Calculated properties

crystal & symmetry & case & method & remark & result \\
\hline
HfSnSe$_2$Te$_2$ & P3m1 & chlorine substitutional on tellurium (ClTe) (next to 3 Sn), 1 out of 8 & r2SCAN+D3(BJ) & - & density of states within about 0.4 eV of the Fermi level 0.206 states/eV per atom \\
La$_2$Ru$_5$Si$_4$ & Fmmm & neutral hydrogen at an interstitial site (H$_\text{i}$), cell size N$_{atoms}$ = 33 & optB88-vdW & doubtful: the average over energy may be far from the value at the Fermi level itself, and can even change the other way & density of states within about 0.4 eV of the Fermi level 0.330 states/eV per atom \\
TiCoAl & I4mm & - & LDA & - & density of states within about 0.4 eV of the Fermi level 0.969 states/eV per atom \\
Y2CuTe & P21/m & Cd substituting for Cu, 1 in 8 & HSE06 & - & density of states within about 0.4 eV of the Fermi level 0.530 states/eV per atom \\
NbV2C & Cmcm & - & HSE06 & - & density of states within about 0.4 eV of the Fermi level 0.331 states/eV per atom \\
In$_5$S$_7$ & C2/m & tellurium substitutional on sulfur (TeS) (site 3 of 4), 1 out of 21 & HISS & - & density of states within about 0.4 eV of the Fermi level 0.078 states/eV per atom \\
NbO (niobium(II) oxide) & Pm$\bar{3}$m & - & PBEsol+U & - & density of states within about 0.4 eV of the Fermi level 0.408 states/eV per atom \\
Nb$_2$Pt$_9$Au & P4/mmm & neutral gold-on-niobium antisite defect (AuNb), cell size N$_{atoms}$ = 24 & PBEsol & - & density of states within about 0.4 eV of the Fermi level 0.787 states/eV per atom \\
V$_9$Te$_5$Se$_3$ & P1 & - & LDA & doubtful: the cells may differ in a second way, such as a distortion that only some of them made, so their differences needn't come from the stated change & density of states within about 0.4 eV of the Fermi level 0.710 states/eV per atom \\
infinite-layer CaCuO$_2$ & - & tin substitutional on copper (SnCu), 1 out of 8 & TASK & - & density of states within about 0.4 eV of the Fermi level 0.103 states/eV per atom \\
linzhiite (iron disilicide) & - & cobalt substitutional on silicon (CoSi), 1 out of 16 & HSE06 & - & density of states within about 0.4 eV of the Fermi level 0.162 states/eV per atom; spin polarisation near the Fermi level 0.17 %; net spin moment of the cell 1.196 μB; largest spin moment on one atom 1.648 μB \\
Cu$_2$C$_3$S$_3$ & P$\bar{1}$ & beryllium substitutional on sulfur (BeS) (site 1 of 3), 1 out of 12 & PBEsol & - & density of states within about 0.4 eV of the Fermi level 0.172 states/eV per atom \\
RuCo$_2$Cu & R3m & - & r2SCAN & - & density of states within about 0.4 eV of the Fermi level 0.862 states/eV per atom; spin polarisation near the Fermi level -23.79 %; largest spin moment on one atom 2.019 μB \\
Mg4Sc5Al & P4/mmm & neutral Sc-on-Al antisite, 40-atom cell & r2SCAN+rVV10 & - & density of states within about 0.4 eV of the Fermi level 0.982 states/eV per atom \\
CoNiCu$_3$Al$_5$ & P4mm & neutral copper vacancy defect (VCu) (site 1 of 3), cell size N$_{atoms}$ = 40 & PBEsol & - & density of states within about 0.4 eV of the Fermi level 0.284 states/eV per atom; spin polarisation near the Fermi level -2.04 %; net spin moment of the cell 2.015 μB; largest spin moment on one atom 0.560 μB \\
HfFe$_4$Al$_8$ & I4/mmm & gallium substitutional on aluminum (GaAl) (12-fold site), 1 out of 32 & r2SCAN & - & density of states within about 0.4 eV of the Fermi level 0.439 states/eV per atom; spin polarisation near the Fermi level -23.59 %; net spin moment of the cell 25.45 μB; largest spin moment on one atom 1.925 μB \\
IrRh & Pmmn & neutral Ir-on-Rh antisite, 32-atom cell & HSE12s & - & density of states within about 0.4 eV of the Fermi level 0.806 states/eV per atom \\
Ba$_2$Pd$_6$AlAs & R$\bar{3}$m & gallium substitutional on aluminum (GaAl), 1 out of 4 & vdW-DF2 & - & density of states within about 0.4 eV of the Fermi level 0.375 states/eV per atom \\
ZrCl (zirconium(I) chloride) & - & neutral chlorine vacancy defect (VCl) in a sheet, cell size N$_{atoms}$ = 36 & r2SCAN & - & density of states within about 0.4 eV of the Fermi level 0.480 states/eV per atom \\
Y2AgGa9 & P4/mmm & - & LDA & - & density of states within about 0.4 eV of the Fermi level 0.310 states/eV per atom \\
Hf$_3$TiMo$_2$C$_4$N$_2$ & C2 & - & r2SCAN & - & density of states within about 0.4 eV of the Fermi level 0.335 states/eV per atom \\
V$_{11}$Ir & C2/m & neutral vanadium vacancy defect (Va$_\text{V}$) (site 4 of 5), cell size N$_{atoms}$ = 24 & HSE06 & - & density of states within about 0.4 eV of the Fermi level 0.924 states/eV per atom \\
Sc5Cu2 & C2/c & neutral Cu interstitial, 28-atom cell & OFR2 & - & density of states within about 0.4 eV of the Fermi level 0.967 states/eV per atom \\
Ba$_2$TiTaO$_6$ & Fm$\bar{3}$m & molybdenum substitutional on tantalum (MoTa), 1 out of 4 & HSE06 & - & density of states within about 0.4 eV of the Fermi level 0.077 states/eV per atom; largest spin moment on one atom 1.798 μB \\
Sr$_2$TiRuO$_6$ & P4/mmm & - & PBEsol & - & density of states within about 0.4 eV of the Fermi level 0.357 states/eV per atom \\
In$_7$As$_2$Sb$_5$ & C2/m & neutral antimony vacancy defect (VSb) (site 2 of 3), cell size N$_{atoms}$ = 42 & r2SCAN+rVV10 & - & density of states within about 0.4 eV of the Fermi level 0.474 states/eV per atom \\
ZrNbRu$_2$ & Fm$\bar{3}$m & neutral ruthenium-on-niobium antisite defect (RuNb), cell size N$_{atoms}$ = 32 & PBEsol & - & density of states within about 0.4 eV of the Fermi level 0.793 states/eV per atom \\
Pd$_6$AuCu$_2$Sn$_3$ & Pmmm & - & r2SCAN+SOC & - & density of states within about 0.4 eV of the Fermi level 0.426 states/eV per atom \\
B2 VRu & - & iridium substitutional on vanadium (Ir$_\text{V}$), 1 out of 16 & HSE06 & - & density of states within about 0.4 eV of the Fermi level 0.647 states/eV per atom \\
YZr$_2$N$_3$ & P$\bar{3}$m1 & - & r2SCAN+SOC & - & density of states within about 0.4 eV of the Fermi level 0.280 states/eV per atom \\
Ag$_2$Sn & C2/m & - & LDA & - & density of states within about 0.4 eV of the Fermi level 0.329 states/eV per atom \\
Nb$_3$Te & Pm$\bar{3}$n & boron substitutional on tellurium (BTe), 1 out of 8 & r2SCAN & - & density of states within about 0.4 eV of the Fermi level 0.465 states/eV per atom \\